[PBEsol] B1 La2 Pd6 Sn1 in C2/m, neutral La on the Pd site, 30-atom host supercell: DOS within ~0.4 eV of E_F = 0.433 states/eV per atom
[PBEsol] ordered CaAuMg0.5Zn1.5Ga in C2: DOS within ~0.4 eV of E_F = 0.416 states/eV per atom, frequency of the highest optical mode at Γ in the computed cell = 263.1 cm^-1
[HSE12s] Au2 Nb9 Pd25 in Cm, closely spaced dopants: DOS within ~0.4 eV of E_F = 0.409 states/eV per atom
[OFR2] TaCr2 in Fd-3m: DOS within ~0.4 eV of E_F = 1.022 states/eV per atom
[r2SCAN+D3(BJ)] Mo1 Nb1 S10 Ta3 in R3m: DOS within ~0.4 eV of E_F = 0.516 states/eV per atom
[r2SCAN] C2 Hf3 N5 Ti4 in R3m, substitutional Zr impurity at the Hf site (site 2 of 3), Zr doping level: 11.1%: DOS within ~0.4 eV of E_F = 0.328 states/eV per atom
[HSE06] Cu11 Sb3 in Pm, substitutional Pd impurity at the Cu site (site 6 of 6), 1 in every 22 substituted: DOS within ~0.4 eV of E_F = 0.188 states/eV per atom
[HISS] Pd2Ni2AgIn5 in P3m1, neutral In vacancy (site 4 of 5), 30-atom cell: DOS within ~0.4 eV of E_F = 0.320 states/eV per atom
[LAK] Mg1 Pd14 Ti1 in P4/mmm, neutral Pd vacancy (site 1 of 5), 32-atom host supercell: DOS within ~0.4 eV of E_F = 0.962 states/eV per atom
[PBEsol] Hf3 N1 Zn3 in Fd-3m, substitutional Al impurity at the Zn site (12-fold site), 1 in every 12 substituted: DOS within ~0.4 eV of E_F = 0.569 states/eV per atom
[N12] Co5 Ga1 Mn4 in P4/mmm: DOS within ~0.4 eV of E_F = 0.839 states/eV per atom, spin polarization ratio near the Fermi energy = 65.60 %, largest single-site spin moment (m_max) = 2.735 Bohr magnetons
[HSE06] In2 N1 Ni6 in Fm-3m, substitutional Ge impurity at the In site, 1 in every 8 substituted: DOS within ~0.4 eV of E_F = 0.325 states/eV per atom
[LDA] Ca1 Ir1 Ni1 P2 in I-4m2, substitutional As impurity at the P site, 1 in every 10 substituted: DOS within ~0.4 eV of E_F = 0.546 states/eV per atom
[HSE06] Na1 O6 Sr1 Ta2 in Cmmm: DOS within ~0.4 eV of E_F = 0.154 states/eV per atom
[PBEsol] Zr5N2 in P-1, neutral N vacancy, 28-atom cell: DOS within ~0.4 eV of E_F = 0.775 states/eV per atom
[PBEsol] In2BPAs2 in Imm2, neutral B vacancy, 30-atom cell: DOS within ~0.4 eV of E_F = 0.307 states/eV per atom
[HSEsol] TiMo3S2Se6 in Cm: DOS within ~0.4 eV of E_F = 0.175 states/eV per atom
[HSE12s] Ga2 Hf1 Zr2 in P4/mbm, substitutional Al impurity at the Ga site, 1 in every 12 substituted: DOS within ~0.4 eV of E_F = 0.869 states/eV per atom
[SCAN] antiperovskite La3PbC: DOS within ~0.4 eV of E_F = 0.524 states/eV per atom
[rev-vdW-DF2] ordered Sn0.125Si0.875 in P21/m, substitutional In impurity at the Sn site, 1 in every 8 substituted: DOS within ~0.4 eV of E_F = 0.132 states/eV per atom
[HSE06] Mn1 Si2 V5 in P-4m2, neutral vanadium vacancy (site 2 of 2), 32-atom host supercell (remark: doubtful: the average over energy may be far from the value at the Fermi level itself, and can even change the other way): DOS within ~0.4 eV of E_F = 0.442 states/eV per atom
[r2SCAN] Ag6 Sr1 Zn6 in C2/m, neutral Ag vacancy (site 1 of 3), 26-atom host supercell: DOS within ~0.4 eV of E_F = 0.337 states/eV per atom
[PBEsol] CuAu-I-type PtMn, substitutional Ta impurity at the Mn site, 1 in every 16 substituted (remark: doubtful: the run may have ended in a false, metastable or unconverged electronic or spin state): DOS within ~0.4 eV of E_F = 0.588 states/eV per atom
[vdW-DF-C09] Ir1 La2 Ni1 Ru2 in C2/m: DOS within ~0.4 eV of E_F = 0.872 states/eV per atom